Computed values

gas-phase ion-pair formation e⁻ + SbMe2(SMe) → SbMe2⁺ + SMe⁻ + e⁻; ωB97M-V//ωB97X-D3(BJ) (remark: not checked against measurements); thermochemical threshold energy at 0 K: 8.19 eV
gas-phase dissociative electron attachment e⁻ + CrO2HEt → Cr(O)HEt + O⁻; ωB97M-V//ωB97X-D3(BJ) (remark: not checked against measurements; unsure, as CCSD(T) disagrees; the double hybrid and the other functionals disagree); thermochemical threshold energy at 0 K: 3.29 eV
gas-phase dissociative ionization e⁻ + MoCp(allyl) → Mo(allyl) + Cp⁺ + 2 e⁻; ωB97M-V//ωB97X-D3(BJ) (remark: not checked against measurements; a ground state's spin is unsure); thermochemical threshold energy at 0 K: 12.68 eV
loss of Cl⁻ from GeCl3I on gas-phase electron attachment to leave neutral GeCl2I; CCSD(T)//ωB97X-D3(BJ) (remark: not checked against measurements); thermochemical threshold energy at 0 K: 0.19 eV
gas-phase electron-impact dissociative ionization e + MoOClBr → MoOCl⁺ + Br + 2e; B2GP-PLYP-D3(BJ)//ωB97X-D3(BJ) (remark: not checked against measurements); thermochemical threshold energy at 0 K: 12.09 eV
gas-phase ion-pair formation e⁻ + HfCl(NMe2)3 → Hf(NMe2)3⁺ + Cl⁻ + e⁻; PBE0-D3(BJ)//ωB97X-D3(BJ) (remark: not checked against measurements); thermochemical threshold energy at 0 K: 7.32 eV
gas-phase dissociative ionization e⁻ + Mo(NtBu)2(OH) → Mo(NtBu)(OH) + NtBu⁺ (rearranged) + 2 e⁻; B2GP-PLYP-D3(BJ)//ωB97X-D3(BJ) (remark: not checked against measurements); thermochemical threshold energy at 0 K: 10.87 eV
dissociative ionization of gaseous SeO2Cl2 into SeOCl2 + O⁺ + 2 e⁻ by electron impact; CCSD(T)//ωB97X-D3(BJ) (remark: not checked against measurements); thermochemical threshold energy at 0 K: 15.80 eV